First-principles data

Formula  Case  Functional  Remark  Energy of the transition state relative to the neutral passivated site alone and a free H atom [eV]  Energy of the final state relative to the neutral passivated site alone and a free H atom [eV]
As(Ga)3 dangling-bond defect near the GaAs(110)/HfO2 interface  1.3 Å into the GaAs from interface 1, the upper (110) face of GaAs against HfO2, total charge 0, reaction: As• + H2 → As-H + H  r²SCAN+rVV10  one path at one site in one model; the released atom ends up bonded, not free; an end point may not be fully relaxed; not checked against measurements  -0.94  -0.95
As dangling bond (backed by two Ga and one As) near the interface of Al2O3 on As-terminated GaAs(001)  1.6 Å into the GaAs from interface 2, the lower As-terminated (001) face of GaAs against Al2O3, total charge 0, reaction: As• + H2 → As-H + H  r²SCAN  one path at one site in one model; the bonds that change differ from those named; the released atom ends up bonded, not free; not checked against measurements  -2.04  -2.28